Simulation summary

compound, space group, case, functional, remark, result
Mo3MnGa2C2, "P3m1, #156", "(0001) slab, Ga termination above Mo, C, Mo, Ga and Mo", r²SCAN, -, work function φ 4.72 eV
wurtzite gallium(III) nitride, -, "migration of the Li interstitial, q=+1", RPA+ on r2SCAN's orbitals, this method missed its lab check, energy barrier to migration along [0 0 1] 1.20 eV
CdIn4As4Se, "R3m, #160", N_Se, r2SCAN+rVV10 with HSE06 band edges, -, trap level Et − Ev (−/0) 0.04 eV; trap depth Ec − Et (−/0) 0.39 eV
ordered In1.5Ga0.5O3, "R-3, #148", Sn_In, r2SCAN with HSE06 band edges, -, trap level Et − Ev (0/+) 2.97 eV; trap depth Ec − Et (0/+) 0.02 eV